First-principles data

SiSe in Cmcm, orthorhombic was studied in r²SCAN+rVV10, where its volumetric mass density equals 3.62 g cm⁻³, its energy above the convex hull of competing phases equals 49 meV per atom, its cohesive energy Ec equals 4.09 eV per atom and its total DOS at the Fermi energy equals 0.01 per eV per atom.